Calculated properties

We ran r2SCAN+rVV10 on CuInZrTe2Se [Cmcm] and found that its bulk elastic modulus is 41 GPa.
We ran HSE06 on C4H3BrO4 [P-1] and found that its theoretical VBM–CBM gap is 3.85 eV.